Formula  Case  Functional  Remark  Result
C on O's site with added F near the interface of amorphous SiO2 on amorphous InGaZnO4 (model 2)  1.9 Å into the amorphous InGaZnO4 from interface 1  HISS  one site in one model; a metastable level in HSE06; includes a wider rearrangement of the stack; its depth differs with its charge; the same calculation in HSE06 missed its lab check  Fermi level above the amorphous InGaZnO<sub>4</sub> VBM at which charge states +2 and +1 have equal formation energy 2.53 eV
substitutional C on an O site with added F near the amorphous Al<sub>2</sub>O<sub>3</sub>/amorphous InGaZnO<sub>4</sub> interface  within non-crystalline InGaZnO<sub>4</sub>, 2.8 Å from interface no. 1  HISS  one site in one model; the glass itself may hold the carrier; includes a wider rearrangement of the stack; an unsure charge correction; the same calculation in HSE06 missed its lab check  Fermi level above the amorphous InGaZnO<sub>4</sub> VBM at which charge states +5 and +3 have equal formation energy 3.07 eV